Computed values

When Ru(acac)3 adsorbed on Ru(0001) precovered with 1.3 acac per nm² (1.59 nm² cell, acac: acetylacetonate) is calculated with rev-vdW-DF2, the closest C(ads)–Ru(surf) contact is 2.17 Å, the closest H(ads)–Ru(surf) contact is 1.85 Å, the closest O(ads)–Ru(surf) contact is 2.03 Å, the C–H bond length in the adsorbate is 1.19 Å, the longest C-C bond length in the adsorbate is 1.52 Å and the longest Ru-O bond length in the adsorbate is 2.10 Å.